DFT results

[r²SCAN] Tl₂₄Hg₇CdBr₄₀(101) slab (I4̄m2): surface energy per unit area = 0.12 J m⁻²
[PBEsol] YIr2Si2 (I4/mmm), (104) surface: surface energy per unit area = 2.03 J m⁻²
[r²SCAN] Sr4Hf3GeO12 (P-1), (110) surface: surface energy per unit area = 1.29 J m⁻²
[r²SCAN+rVV10] In₄Sb₃As(331) slab (P4̄3m): surface energy per unit area = 0.67 J m⁻²
[r²SCAN] BaGe₆(100) slab (Cmcm): surface energy per unit area = 0.54 J m⁻²
[r²SCAN] HfBe5 (P6/mmm), (20-21) surface: surface energy per unit area = 2.82 J m⁻²
[r²SCAN] Mn₃GaC(100) slab (Pm3̄m): surface energy per unit area = 1.47 J m⁻²
[r²SCAN] Zr2IrAl3 (P63/mmc), (21-30) surface: surface energy per unit area = 1.88 J m⁻²
[r²SCAN] La₄As₃(211) slab (I4̄3d): surface energy per unit area = 0.91 J m⁻²
[r²SCAN] Sc₃GeC(110) slab (Pm3̄m): surface energy per unit area = 1.60 J m⁻²
[r²SCAN] CaNi₄Ga₈(101) slab (I4/mmm), NM calculation: surface energy per unit area = 1.20 J m⁻²
[r²SCAN] BeSnAsP(021) slab (Cc): surface energy per unit area = 0.94 J m⁻²